Calculated properties

- Al substituting for Ga together with added H near the amorphous SiO2/amorphous InGaZnO4 interface (structural model 2), d_int = 2.3 Å (in a-InGaZnO4, from interface #1): HISS (remark: one site in one model; shallow levels aren't counted) stable charge across the gap of amorphous InGaZnO4 1 e